compound  case  functional  remark  result
the aqueous cleavage of the Si-H bond of SiH2(SiH3)-H (a cluster model of silicon) by water (helped by H3PO4)  3 further explicit waters, etchant at 1 mol/L, direct path with no adduct  LC-ωPBE-D3(BJ)/SMD//B3LYP-D4  this method missed its lab check  Gibbs energy change ΔG for forming the prereaction complex from the separated reactants at 25 °C 31.6 kJ/mol; ΔG‡ vs. separated reactants (Si–O formation, Si–H cleavage, 3 H transfers, 25 °C) 132.2 kJ/mol; ΔG(separated reactants → product complex) at 25 °C -25.6 kJ/mol
Ge–Ge bond breaking in Ge(GeH3)2(OH)–GeH3 by hydrolysis under acid (H3O⁺) in aqueous medium, a molecular model of germanium  3 further explicit waters, etchant at 1 mol/L, direct path with no adduct  PBE0-D3(BJ)/SMD//B3LYP-D4  this method missed its lab check; probably too high, as the hydronium must stay beside the bond  Gibbs energy change ΔG for forming the prereaction complex from the separated reactants at 25 °C 9.6 kJ/mol; ΔG(TS) relative to separated reactants (Ge–O formation, Ge–Ge scission, H transfer, 25 °C) 164.6 kJ/mol; ΔG(separated reactants → product complex) at 25 °C 31.9 kJ/mol